First-principles data

single sulfur vacancy in a freestanding 2H-MoS₂ monolayer at a biaxial tensile strain of 4% by HSE06 (remark: the carrier is lower when delocalised; such values missed their lab check) → E(1+/0) - E_VBM -0.34 eV, E_CBM - E(1+/0) 1.63 eV, charge-state transition energy E(+1/0) on the absolute vacuum scale -6.50 eV
zinc-blende GeSi in F-43m, Na on Si's site by HSE06 (remark: not converged with the cell's size) → E(1+/0) - E_VBM 0.35 eV, E_CBM - E(1+/0) 0.74 eV, E(0/2-) - E_VBM 0.74 eV, E_CBM - E(0/2-) 0.35 eV
P adsorbed on free-standing single-layer 2H-MoTe₂ by dielectric-dependent range-separated hybrid r2SCAN (remark: such values missed their lab check) → E(0/1-) - E_VBM 1.46 eV, E_CBM - E(0/1-) 0.44 eV, charge-state transition energy E(0/-1) on the absolute vacuum scale -3.94 eV
cubic diamond (carbon), substitutional O impurity (OC), global-minimum configuration found for each charge state by HSE06 (remark: the spin is unsure) → E(0/1-) - E_VBM 4.12 eV, pressure coefficient of the (0/-1) transition level relative to the valence band maximum 4 meV/GPa, pressure derivative of the (0/-1) level depth below the conduction-band minimum 2 meV/GPa; vs experiment: C60 (Fm-3m): defect level below the conduction band 0.3 eV (film, for O, acceptor-like recombination centre)